Simulation summary

crystal & symmetry & system & functional & remark & result \\
\hline
H2ZnSO5 & P-1 & -1.2% biaxial strain in the (100) plane & PBEsol & - & hole effective mass (harmonic mean over directions) 1.983 m0; ΔE vs. the undeformed cell 1.612 meV atom⁻¹; ⟨σ$_∥$⟩ (tension positive) -1.733 GPa \\
MgCdZn6O8 & Cm & +0.5% biaxial strain in the (001) plane & PBEsol & - & hole effective mass (harmonic mean over directions) 0.457 m0; ΔE vs. the undeformed cell 0.298 meV atom⁻¹; ⟨σ$_∥$⟩ (tension positive) 0.818 GPa \\
SnSi6C7 & R3m & -0.75% uniaxial strain along [0001] & GFN1-xTB (tight binding) & - & hole effective mass (harmonic mean over directions) 3.639 m0 \\
defect chalcopyrite zinc thiogallate & - & +1% biaxial strain in the (001) plane & r2SCAN & - & hole effective mass (harmonic mean over directions) 0.496 m0; ΔE vs. the undeformed cell 0.772 meV atom⁻¹; ⟨σ$_∥$⟩ (tension positive) 0.684 GPa \\
orthorhombic O6 Si2 Zr1 & C222, orthorhombic & -3% biaxial strain in the (100) plane & PBEsol & doubtful & hole effective mass (harmonic mean over directions) 2.259 m0 \\
R-niobium(V) oxide & - & - & PBE & - & hole effective mass (harmonic mean over directions) 1.980 m0 \\
trigonal Al8 S3 Se5 & P3m1, trigonal & - & PBE+D3(BJ) & - & hole effective mass (harmonic mean over directions) 0.499 m0 \\
monoclinic B5 N8 Sc3 & C2, monoclinic & - & BLYP & doubtful & hole effective mass (harmonic mean over directions) 2.280 m0 \\
monoclinic Ga2 O4 Pb1 & Cc, monoclinic & - & PBE & doubtful & hole effective mass (harmonic mean over directions) 2.646 m0 \\
orthorhombic Hf3 O8 Sn1 & Cmmm, orthorhombic & - & PBE & - & hole effective mass (harmonic mean over directions) 1.880 m0 \\
orthorhombic tantala (Ta$_2$O$_5$) & Pbam, orthorhombic & - & PBEsol & doubtful & hole effective mass (harmonic mean over directions) 4.787 m0 \\
1T-SnSSe & - & +1.2% uniaxial strain along [11-20] & PBE+D3(BJ) & - & hole effective mass (harmonic mean over directions) 0.715 m0; ΔE vs. the undeformed cell 1.125 meV atom⁻¹; tension-positive uniaxial stress 1.188 GPa \\